First-principles data

According to r2SCAN, MnP-type iron arsenide [Pnma] (remark: not an altermagnet) has a spin polarisation of the current along its most favourable direction of 0.00 %, a maximum altermagnetic spin splitting of 0.00 eV and an average altermagnetic (AM) splitting of opposite-spin bands of 0.000 eV.